Simulation summary

Within GGA-PBE, In2GaAlO6 [R3, rhombohedral] (remark: without LO-TO splitting) is found to have a maximum zone-center phonon frequency (no LO-TO splitting) of 631 1/cm.